Computed values

Measurements on undoped Se2Si (phase not stated) find a band gap of 2.4 eV. Calculations on an iridium-on-silicon substitution in orthorhombic Se2Si (on 1 of 12 sublattice sites) with HSE06+D3(BJ) (remark: doubtful) yield a theoretical widest gap near the Fermi level of 1.150 eV.
Calculations on a niobium-on-molybdenum substitution (site 3 of 3) in Mo3S2Te6W [Pm] (on 1 of 6 sublattice sites) with mBEEF yield a density of states within about 0.4 eV of the Fermi level of 0.287 states/eV per atom.
With PET-OMAD-S (machine-learned potential), we obtain for a neutral Ag vacancy in Sc4RuAg [P4/mmm] (24-atom cell, from the pure elements) a defect formation energy of 1.44 eV.
Calculations on a neutral boron-site vacancy (site 1 of 2) in B2Fe2NbTa [Amm2] (supercell of 30 atoms) with r²SCAN yield a density of states within about 0.4 eV of the Fermi level of 0.442 states/eV per atom, a spin polarisation near the Fermi level of -17.64 %, a net spin moment of the cell of 21.29 μB and a largest spin moment on one atom of 2.679 μB.
With SOGGA, we obtain for As3InRh4Sr2 [C222] a density of states within about 0.4 eV of the Fermi level of 0.615 states/eV per atom.
Calculations on Mo6Nb5Ta(001) [Immm] (13.5 Å thick) with PBEsol yield a surface energy of 2.86 J/m2.
With HSE06, we obtain for the (110) surface of YScAgCu [P4mm] (9.5 Å film) a work function of 3.34 eV.
Calculations on ordered Zr0.5Ti0.5As [P63mc] with GAM (remark: doubtful: it includes the strain energy of another functional's geometry) yield an energy of formation of -0.45 eV/atom.
Calculations on the (100) surface of YMnFeGe2 [I-4m2] (7.8 Å film) with r²SCAN yield a density of states within about 0.2 eV of the Fermi level of 0.493 states/eV per atom, a spin polarisation near the Fermi level of 19.29 % and a largest spin moment on one atom of 3.787 μB.
Calculations on GaHf6P2 [P-62m] with PBEsol yield a density of states within about 0.2 eV of the Fermi level of 0.264 states/eV per atom, a shear modulus (Hill average) of 84.18 GPa, a Young's modulus (Hill average) of 212.8 GPa, an elastic constant C11 of 264.5 GPa, an elastic constant C12 of 99.61 GPa and an elastic constant C13 of 102.7 GPa.
Calculations on ordered Mg0.5Hg0.5Se [P1] with evGW0@r²SCAN yield a theoretical widest gap near the Fermi level of 1.799 eV and a theoretical gap between filled and empty levels of 1.799 eV.
Calculations on InSe2 [C2/m] with HSE06+D3(BJ) yield a volume of 24.8 Å³/atom.
Calculations on AsBaFMg(100) [P4/nmm] (13.1 Å thick) with N12-SX yield a theoretical band gap of 2.04 eV.
Calculations on Co7CuTa3Ti [P3m1] with N12 yield a density of states within about 0.4 eV of the Fermi level of 1.535 states/eV per atom, a spin polarisation near the Fermi level of -9.42 % and a largest spin moment on one atom of 0.622 μB.
With HSE06, we obtain for AgScSn(10-10) [P63mc] (11.8 Å thick) a work function of 4.52 eV.
With WC, we obtain for an atomically thin sheet of F8HfSn2 [C2/m] (layer count 2) an ionization energy of 6.44 eV.
With PBEsol, we obtain for a neutral platinum-on-germanium antisite defect in GePtSc [Pnma] (24 atoms per supercell, pure elements as reference) a defect formation energy of 0.71 eV.
Calculations on Ta substituting for Ca in cubic CaSiO3 perovskite [Pm-3m] (1 in 8) with HSE06 (remark: doubtful: it includes the strain energy of another functional's geometry) yield a substitution energy of 9.42 eV.
Calculations on Fe4MgSn6 [I-42m] with optB88-vdW yield a density of states within about 0.4 eV of the Fermi level of 0.780 states/eV per atom, a spin polarisation near the Fermi level of -31.43 % and a largest spin moment on one atom of 1.812 μB.
Calculations on a neutral arsenic-site vacancy in AsSe3Tl [P21] (40 atoms per supercell, pure elements as reference) with r²SCAN+SOC (remark: doubtful: it includes the strain energy of another functional's geometry) yield a defect formation energy of 1.15 eV.
With r²SCAN, we obtain for C2TiV2(010) [Immm] (8.0 Å thick) a mean distance to the nearest neighbour of 1.990 Å, a distance between the film's outermost nuclei of 6.199 Å and a shortest distance between two atoms of 1.916 Å.
With PET-MAD-S 1.6 (machine-learned potential), we obtain for AuSn2Sr [Cmcm] a lowest optical phonon at the zone centre (negative if imaginary) of -37.21 cm⁻¹.
Calculations on a (110)-oriented film of Ca5In4Zn (ca. 8 Å thick, outermost indium exchanged for aluminum) with HSE06 yield a density of states within about 0.2 eV of the Fermi level of 0.564 states/eV per atom.
Calculations on AgInSTe(010) [Cc] (8.6 Å thick) with PBEsol yield a theoretical smallest direct gap of 1.152 eV.